Calculated properties

## rhombohedral Li$_3$AuSn (space group R3m, rhombohedral)
r2SCAN+rVV10 results
ρ$_{calc}$: 6.66 g/cm3
energy relative to competing phases: 5 meV/atom
cohesive energy E$_c$: 2.91 eV atom⁻¹
density of states at the Fermi level: 0.23 per eV per atom

## orthorhombic In$_3$AsSe$_2$Br$_2$ (space group Imm2, orthorhombic)
r2SCAN+rVV10 results
electron effective mass for density of states calculations: 0.21 mₑ
m*$_e$ along the lightest axis: 0.18 mₑ
heaviest principal electron mass: 0.26 mₑ
splitting between the lowest and next conduction bands at the conduction band minimum: 1.52 eV
m*$_{DOS}$,h: 1.23 mₑ
m$_h$* along the lightest direction: 0.33 mₑ

## rhombohedral LuAlF$_6$ (space group R-3, rhombohedral)
G0W0@r2SCAN results
calculated E$_g$,dir − E$_g$ (G0W0, no excitonic effects): 0.07 eV

## orthorhombic LaPaN$_2$Se (space group Amm2, orthorhombic)
HSE06 results
calculated lowest direct bandgap: 2.78 eV

## rhombohedral BaSi$_8$ (space group R-3m, rhombohedral)
r2SCAN results
ρ$_{calc}$: 2.98 g/cm3
energy relative to competing phases: 86 meV/atom
cohesive energy E$_c$: 4.44 eV atom⁻¹
density of states at the Fermi level: 0.13 per eV per atom

## MoCrP2 (space group P-6m2)
r2SCAN results
ρ$_{calc}$: 6.18 g/cm3
energy relative to competing phases: 94 meV/atom
cohesive energy E$_c$: 4.52 eV atom⁻¹
density of states at the Fermi level: 0.32 per eV per atom

## monoclinic ordered Ge$_{0.25}$Si$_{0.75}$O$_2$ (space group C2, monoclinic)
DD-r2SCANH with spin-orbit coupling results
calculated E$_{gap}$: 9.73 eV

## tetragonal SrSnN$_2$ (space group I-42d, tetragonal)
r2SCAN results
ε$_∞$ (r2SCAN): 5.87

## D022 NbPd3 (space group I4/mmm)
r2SCAN results
ΔH$_f$: -0.44 eV atom⁻¹

## NaCu2S2 (space group P-3m1)
r2SCAN+rVV10 results
α$_{sol}$ (flat surface): 59 %
localised surface plasmon Q factor (−ε$_1$/ε$_2$) for 633 nm light: 0.00
R(633 nm): 7 %

## thallium fluoride-I
mBJ results
mBJ-calculated energy gap E$_g$: 3.74 eV

## Na2BeSiO4 (space group I-4)
HSE06 results
remark: without LO-TO splitting
highest phonon wavenumber at q = 0 (without LO–TO splitting): 923 1/cm